First-principles data

As measured, ZnSe (F-43m) has a defect level above the valence band of 430 meV (for Ag, acceptor). With HSE06, we obtain for Ag on the Zn site (Ag_Zn) in ZnSe (net spin moment: 1 μB for charge 0, 0 μB for charge -1) a (0/-1) defect level above the top of the valence band of 0.39 eV and a (0/-1) defect level below the bottom of the conduction band of 2.03 eV.

With dielectric-dependent range-separated hybrid r2SCAN, we obtain for free-standing 1T-ZrSe2 monolayer with Re at the Zr site (remark: a charge is only barely stable; such values missed their lab check) a (-1/-2) defect level above the top of the valence band of 1.68 eV, a (-1/-2) defect level below the bottom of the conduction band of 0.14 eV and a position of the -1/-2 defect transition level relative to E_vac of -4.81 eV.

With r2SCAN+rVV10 with HSE06 band edges, we obtain for Mg on Mo's site in 2H-MoTe2 in P63/mmc (remark: a charge may not be stable) a (+1/0) defect level above the top of the valence band of 0.11 eV and a (+1/0) defect level below the bottom of the conduction band of 1.08 eV.

Calculations on an extra Sc atom in OSG (SiCOH) with a CH3:Si ratio of 1:3 (mean of per-cell minimum-energy sites) with HSE06 on r2SCAN geometries (remark: not checked against measurements; the glass is a bond-switching model) yield a (+2/+1) defect level above the top of the valence band of 2.84 eV and a (+1/0) defect level above the top of the valence band of 5.40 eV.

Calculations on P on Si's site next to interstitial O in beta-Si3N4 in P63/m (net spin 1 μB at charge -2 and 0 μB at charge -3, in a metastable form at charge -2) with DD-r2SCAN (remark: it has rearranged away from the named sites; one charge is never the lowest (negative U)) yield a (-2/-3) defect level above the top of the valence band of 3.83 eV and a (-2/-3) defect level below the bottom of the conduction band of 3.12 eV.

Calculations on Tc on the Al site (Tc_Al) in α-Al2O3 (net spin moment: 2 μB for charge 0, 1 μB for charge -1) with HSE06 yield a (0/-1) defect level above the top of the valence band of 5.46 eV and a (0/-1) defect level below the bottom of the conduction band of 2.65 eV.

Calculations on Bi on the Sn site (Bi_Sn) in rutile SnO2 (net spin moment: 1 μB for charge 0, 0 μB for charge -1) with r2SCAN (remark: this method missed its lab check) yield a (0/-1) defect level above the top of the valence band of 1.72 eV and a (0/-1) defect level below the bottom of the conduction band of 0.06 eV.

Calculations on K on the Pb site (K_Pb) in galena (PbS) in Fm-3m with DD-RSH-CAM + a hydrogenic model with r2SCAN's band mass (remark: spin-orbit coupling matters here, and is left out; this method missed its lab check) yield a (0/-1) defect level above the top of the valence band of 0.00 eV and a (0/-1) defect level below the bottom of the conduction band of 0.59 eV.

Calculations on La on Zn's site in MgZn7Se8 in F-43m (an ordered alloy, on the 4b site with 4 Se neighbours at a mean 2.47 Å) with HSE06 + a hydrogenic model with r2SCAN's band mass (remark: less sure for a partly filled d or f shell; the host's gap may be too narrow; this method missed its lab check) yield a (+1/0) defect level above the top of the valence band of 2.47 eV and a (+1/0) defect level below the bottom of the conduction band of 0.02 eV.

With dielectric-dependent range-separated hybrid r2SCAN, we obtain for Sn_S in a penta-PdS2 single layer without substrate (remark: a charge is only barely stable; such values missed their lab check) a (+1/0) defect level above the top of the valence band of 0.13 eV, a (+1/0) defect level below the bottom of the conduction band of 2.63 eV and a position of the +1/0 defect transition level relative to E_vac of -6.40 eV.

With r2SCAN with HSE06 band edges, we obtain for Bi on the Si site (Bi_Si) in zircon-type HfSiO4 (remark: spin-orbit coupling matters here, and is left out; an unsure finite-size correction; may be too deep; the carriers may be the host's own; a charge may not be stable; the host's gap may be too narrow; this method missed its lab check) a (-3/-4) defect level above the top of the valence band of 6.58 eV, a (-3/-4) defect level below the bottom of the conduction band of 0.66 eV, a (-4/-5) defect level above the top of the valence band of 6.63 eV and a (-4/-5) defect level below the bottom of the conduction band of 0.62 eV.

Calculations on interstitial Ti in HfZrO4 in P-1 (an ordered alloy) with r2SCAN with HSE06 band edges (remark: a lower state may be missing; less sure for a partly filled d or f shell; a charge may not be stable; the host's gap may be too narrow) yield a (+1/0) defect level above the top of the valence band of 4.58 eV, a (+1/0) defect level below the bottom of the conduction band of 0.79 eV, a (0/-1) defect level above the top of the valence band of 4.70 eV and a (0/-1) defect level below the bottom of the conduction band of 0.68 eV.

With G0W0 from r2SCAN + r2SCAN+rVV10 relaxation energies, we obtain for Er on the Zn site (Er_Zn) in ZnTe (remark: the carriers may be the host's own; spin-orbit coupling matters here, and is left out; not converged with the cell's size; not checked against measurements; 4f levels left out) a (+1/-1) defect level above the top of the valence band of 2.27 eV.

With HSE06, we obtain for a defect pair of a Zn substitutional and a Cr interstitial defect (Zn_Si–Cr_i) in Si (net spin moment: 3 μB for charge +1, 4 μB for charge 0) a (+1/0) defect level above the top of the valence band of 0.41 eV and a (+1/0) defect level below the bottom of the conduction band of 0.74 eV.

Calculations on a vacancy of Be in wurtzite BeO in P63mc (net spin 2 μB at charge 0 and 1 μB at charge -1) with r2SCAN (remark: this method missed its lab check) yield a (0/-1) defect level above the top of the valence band of 1.12 eV and a (0/-1) defect level below the bottom of the conduction band of 7.44 eV.

With r2SCAN+rVV10 on r2SCAN geometries, we obtain for an extra Ni atom in borosilicate glass with four B to 15 Si (mean over cells' lowest sites) (remark: not checked against measurements; the glass is a bond-switching model) a (+2/+1) defect level above the top of the valence band of 1.35 eV, a (+1/0) defect level above the top of the valence band of 3.83 eV and a (0/-1) defect level above the top of the valence band of 4.39 eV.

Calculations on Cu on the Nb site (Cu_Nb) in ferroelectric NbLiO3 in R3c with HSE06 (remark: less sure for a partly filled d or f shell; the host's gap is unsure; this method missed its lab check) yield a (-3/-4) defect level above the top of the valence band of 4.21 eV and a (-3/-4) defect level below the bottom of the conduction band of 0.92 eV.

With HSE06, we obtain for a defect pair of B on the Si site and an O vacancy (B_Si–V_O) in sinoite (Si2N2O) (minimum-energy configuration at every charge state) (remark: not checked against measurements) a (0/-1) defect level above the top of the valence band of 3.88 eV, a ∂(ε(0/-1) − E_VBM)/∂P of 3 meV/GPa and a ∂(E_CBM − ε(0/-1))/∂P of 54 meV/GPa.

With DD-r2SCAN, we obtain for O on As's site next to interstitial H in zinc-blende GaAs in F-43m (net spin 0 μB at charge +2 and 1 μB at charge +1) (remark: one charge is never the lowest (negative U)) a (+2/+1) defect level above the top of the valence band of 0.49 eV and a (+2/+1) defect level below the bottom of the conduction band of 0.86 eV.

With DD-RSH-CAM, we obtain for a Ni interstitial defect (Ni_i) in alpha-quartz GeO2 (remark: a lower state may be missing; less sure for a partly filled d or f shell; the host's gap may be too wide; this method missed its lab check) a (+2/+1) defect level above the top of the valence band of 5.98 eV, a (+2/+1) defect level below the bottom of the conduction band of 2.40 eV, a (+1/0) defect level above the top of the valence band of 6.97 eV and a (+1/0) defect level below the bottom of the conduction band of 1.40 eV.

With HSE06, we obtain for a defect pair of Mg on the Al site and a H interstitial defect (Mg_Al–H_i) in AlN (net spin moment: 1 μB for charge -1, 0 μB for charge -2) (remark: one charge is never the lowest (negative U); the pair isn't bound at some charges) a (-1/-2) defect level above the top of the valence band of 2.89 eV and a (-1/-2) defect level below the bottom of the conduction band of 2.71 eV.

With HSE06 on r2SCAN geometries, we obtain for Y_i in amorphous LaAlO3 (mean of per-cell minimum-energy sites) (remark: not checked against measurements; a learned potential made the glass; charge or spin leaves the guest in some cells) a (+3/+2) defect level above the top of the valence band of 3.95 eV.

Calculations on Ta on Hf's site beside a vacancy of S in free-standing monolayer 1T-HfS2 with rev-vdW-DF2 (remark: a carrier spreads over the cell; such values missed their lab check) yield a (+1/0) defect level above the top of the valence band of 0.98 eV, a (+1/0) defect level below the bottom of the conduction band of 0.24 eV and a position of the +1/0 defect transition level relative to E_vac of -5.54 eV.

With DD-RSH-CAM, we obtain for a Cl interstitial defect (Cl_i) in C-type Dy2O3 (remark: a lower state may be missing; the carriers may be the host's own; a charge may not be stable; the host's gap may be too wide; this method missed its lab check; 4f levels left out) a (+2/+1) defect level above the top of the valence band of 1.48 eV and a (+2/+1) defect level below the bottom of the conduction band of 5.24 eV.

With HSE06, we obtain for interstitial O in loosely packed, low-density amorphous InGaZnO4 (5.53 g/cm³) (at a site where it rests at charge 0 as a peroxide ion, with O bonded to Zn at 2.00 Å, In at 2.16 Å, and O bonded to Zn at 2.06 Å, Zn at 2.11 Å, In at 2.28 Å) (remark: a learned potential made the glass; not checked against measurements, and a related check on crystals missed; one site in one model; includes a lasting rearrangement of the glass) a (0/-2) defect level above the top of the valence band of 1.65 eV.

Calculations on a W interstitial defect (W_i) in monoclinic HfO2 (net spin moment: 1 μB for charge +5, 0 μB for charge +4) with HSE06 (remark: the spin is unsure; an unsure charge correction) yield a (+5/+4) defect level above the top of the valence band of 1.86 eV and a (+5/+4) defect level below the bottom of the conduction band of 3.86 eV.

Calculations on a defect pair of Ge on the Si site and Zr on the Si site (Ge_Si–Zr_Si) in low quartz (SiO2) (net spin moment: 0 μB for charge 0, 1 μB for charge -1) with r2SCAN (remark: the same atoms are lower as another defect; the pair isn't bound at some charges; this method missed its lab check) yield a (0/-1) defect level above the top of the valence band of 5.79 eV and a (0/-1) defect level below the bottom of the conduction band of 0.82 eV.

Calculations on Sn on In's site in InAl3As4 in P-43m (an ordered alloy) with G0W0 from r2SCAN + r2SCAN relaxation energies (remark: not converged with the cell's size; not checked against measurements) yield a (+1/0) defect level above the top of the valence band of 2.12 eV.

Calculations on a defect pair of Al on the Ga site and a N vacancy (Al_Ga–V_N) in GaN (net spin moment: 1 μB for charge +2, 0 μB for charge +1) with HISS (remark: one charge is never the lowest (negative U); the pair isn't bound at some charges; this method missed its lab check) yield a (+2/+1) defect level above the top of the valence band of 0.92 eV and a (+2/+1) defect level below the bottom of the conduction band of 3.14 eV.

Calculations on Au on the Al site (Au_Al) in ordered In0.75Al0.25As in P-43m (chemically ordered alloy) with r2SCAN+rVV10 with HSE06 band edges (remark: spin-orbit coupling matters here, and is left out; less sure for a partly filled d or f shell; a charge may not be stable) yield a (-1/-2) defect level above the top of the valence band of 0.84 eV and a (-1/-2) defect level below the bottom of the conduction band of 0.19 eV.

With DD-RSH-CAM, we obtain for Pb on the Al site (Pb_Al) in cubic AlP (remark: spin-orbit coupling matters here, and is left out; a lower state may be missing; a charge may not be stable; this method missed its lab check) a (0/-1) defect level above the top of the valence band of 2.48 eV and a (0/-1) defect level below the bottom of the conduction band of 0.01 eV.

Calculations on Mg substituting for Mo in free-standing monolayer 2H-MoSe2 with dielectric-dependent range-separated hybrid r2SCAN (remark: such values missed their lab check) yield a (-1/-2) defect level above the top of the valence band of 2.23 eV, a (-1/-2) defect level below the bottom of the conduction band of 0.20 eV and a position of the -1/-2 defect transition level relative to E_vac of -3.75 eV.